compound; system; functional; remark; relative energy (rutile = 0) [meV per formula unit]
anatase TiO2:B,Ta (1 B and 1 Ta at Ti sites, 8-formula-unit cell); lowest arrangement found, stress-free; r2SCAN+rVV10; "this method missed its lab check; these methods wrongly put other TiO2 phases below rutile"; 35.5
8-formula-unit cell of brookite TiO2 with 6 Sn substituted for Ti; one quasi-random cell, stress-free; r2SCAN+rVV10; "this method missed its lab check; these methods wrongly put other TiO2 phases below rutile; the brookite cell's phonons weren't tested"; 133.7
α-PbO2-phase TiO2 with 1 P on the Ti sublattice and 1 N on the O sublattice per 8-f.u. supercell; lowest arrangement found, stress-free; HSE06 on r2SCAN+rVV10 geometries; "the same calculation in r2SCAN+rVV10 missed its lab check; these methods wrongly put other TiO2 phases below rutile; the α-PbO2-type cell's phonons weren't tested"; 55.6
Ba-doped anatase TiO2 with 1 Ba on the Ti sublattice and 2 H at interstitial sites per 16 f.u.; lowest arrangement found, stress-free; DFT (PBEsol); "the same calculation in r2SCAN+rVV10 missed its lab check; the rutile cell is partly reconstructed; the rutile cell can't hold a distortion that may lower it; these methods wrongly put other TiO2 phases below rutile"; -105.5
anatase TiO2 with 1 Al for Ti and 1 P for Ti in 8 formula units; lowest arrangement found, stress-free; DFT-LDA; "the same calculation in r2SCAN+rVV10 missed its lab check; these methods wrongly put other TiO2 phases below rutile"; -14.5
16-formula-unit anatase TiO2 cell containing 1 Be_Ti and 2 F_O; lowest arrangement found, stress-free; DFT-LDA; "the same calculation in r2SCAN+rVV10 missed its lab check; the rutile cell is partly reconstructed; the rutile cell can't hold a distortion that may lower it; these methods wrongly put other TiO2 phases below rutile"; -5.8
anatase TiO2 with 2 Te for Ti in 8 formula units; one quasi-random cell, stress-free; DFT (PBEsol); "the same calculation in r2SCAN+rVV10 missed its lab check; these methods wrongly put other TiO2 phases below rutile"; -71.3
anatase TiO2:La,Mo (2 La and 1 Mo at Ti sites, 8-formula-unit cell); lowest arrangement found, stress-free; DFT (PBEsol); "the same calculation in r2SCAN+rVV10 missed its lab check; the rutile cell is partly reconstructed; the anatase cell is probably only metastable; the anatase cell is partly reconstructed; these methods wrongly put other TiO2 phases below rutile"; -133.7
baddeleyite-type TiO2 with 5 Zr for Ti in 8 formula units; one quasi-random cell, stress-free; HSE06 on r2SCAN+rVV10 geometries; "not checked against measurements; these methods wrongly put other TiO2 phases below rutile; the baddeleyite-type cell's phonons weren't tested"; -34.8
α-PbO2-phase TiO2 with 1 Mg on the Ti sublattice and 2 F on the O sublattice per 16-f.u. supercell; lowest arrangement found, stress-free; DFT (PBEsol); "the same calculation in r2SCAN+rVV10 missed its lab check; these methods wrongly put other TiO2 phases below rutile; the α-PbO2-type cell's phonons weren't tested"; -13.0
C-substituted anatase TiO2 (1 C on Ti sites per 8 formula units); stress-free; DFT (PBEsol); "the same calculation in r2SCAN+rVV10 missed its lab check; these methods wrongly put other TiO2 phases below rutile"; 13.9
α-PbO2-type TiO2 with 1 Hf substituted for Ti per 8 formula units; stress-free; DFT-LDA; "the same calculation in r2SCAN+rVV10 missed its lab check; these methods wrongly put other TiO2 phases below rutile; the α-PbO2-type cell's phonons weren't tested"; -44.2